AlB₄As₅ (space group Imm2) by r²SCAN → calculated energy gap 0.8 eV
Co₂Ag₂In₃Sb₃ (space group P3m1), -3.6% [11̄00] uniaxial strain by HSE → calculated energy gap 0.0 eV